First-principles data

Formula  Symmetry  Theory  ⟨V_Bader⟩(Ba) [Å^3]  ⟨V_Bader⟩(Nd) [Å^3]  ⟨V_Bader⟩(Co) [Å^3]  ⟨V_Bader⟩(O) [Å^3]
Co₂NdBaO₅  P4/mmm, no. 123  r2SCAN+U  21.7  15.4  9.5  12.4